DFT results

Within DFT-r2SCAN, Ti₅Mn₄In (P4/mmm, #123) is found to have a states at the Fermi level of 0.61 per eV per atom.

Sc6NiRh (I4/mmm) was studied in DFT-r2SCAN, where its states at the Fermi level equals 0.75 per eV per atom.

Within DFT-r2SCAN, Ti₃RuPd₂ (P4/mmm, #123) is found to have a states at the Fermi level of 0.62 per eV per atom.

Within DFT-r2SCAN, LaAg₈Al₄ (I4/mmm, #139) is found to have a states at the Fermi level of 0.36 per eV per atom.

Sc₃As₂Te (I4/mmm, #139) was studied in DFT-r2SCAN, where its states at the Fermi level equals 0.32 per eV per atom.

IrZn₂ (I4/mmm, #139) was studied in DFT-r2SCAN, where its states at the Fermi level equals 0.23 per eV per atom.

Sc6Ni2Sn (Immm) was studied in DFT-r2SCAN, where its states at the Fermi level equals 0.52 per eV per atom.

Within DFT-r2SCAN, Ca5Pd2Ge (I4/mcm) is found to have a states at the Fermi level of 0.51 per eV per atom.

Within DFT-r2SCAN, Mg3CrRh4 (P4/mmm) is found to have a states at the Fermi level of 0.48 per eV per atom.

Within DFT-r2SCAN, La₂FeNiGe₄ (Amm2, #38) is found to have a states at the Fermi level of 0.39 per eV per atom.

Hf₂MnNi₃ (P6₃/mmc, #194) was studied in DFT-r2SCAN, where its states at the Fermi level equals 0.74 per eV per atom.

Within DFT-r2SCAN, Ag₄Sn (I4/m, #87) is found to have a states at the Fermi level of 0.26 per eV per atom.

CoPt₅Bi (P4/mmm, #123) was studied in DFT-r2SCAN, where its states at the Fermi level equals 0.60 per eV per atom.

Pd₁₆B₃ (C2/c, #15) was studied in DFT-r2SCAN, where its states at the Fermi level equals 0.33 per eV per atom.

Within DFT-r2SCAN, Cr₃Se₃S (Cm, #8) is found to have a states at the Fermi level of 0.26 per eV per atom.

NaCoNbS₃ (P2₁/m, #11) was studied in DFT-r2SCAN, where its states at the Fermi level equals 0.14 per eV per atom.

Within DFT-r2SCAN, Ca₆ScS₈ (Fm3̄m, #225) is found to have a states at the Fermi level of 0.52 per eV per atom.

Within DFT-r2SCAN, La₂ScRhPd₂Sn₃ (Amm2, #38) is found to have a states at the Fermi level of 0.43 per eV per atom.

Within r2SCAN+rVV10, Ba₂TaSe₂S₂ (I4/mmm, #139) is found to have a states at the Fermi level of 0.26 per eV per atom.

Within DFT-r2SCAN, BaAu6Al (P4/mmm) is found to have a states at the Fermi level of 0.38 per eV per atom.

Within r2SCAN+rVV10, Sr₂MnGaSe₅ (Cmc2₁, #36) is found to have a states at the Fermi level of 0.37 per eV per atom.

Within r2SCAN+rVV10, HgCd4Po5 (R3m) is found to have a states at the Fermi level of 0.005 per eV per atom.

Zr₄RhCu (Cmmm, #65) was studied in DFT-r2SCAN, where its states at the Fermi level equals 0.49 per eV per atom.

Sc2NiAl (P4/mmm) was studied in DFT-r2SCAN, where its states at the Fermi level equals 0.55 per eV per atom.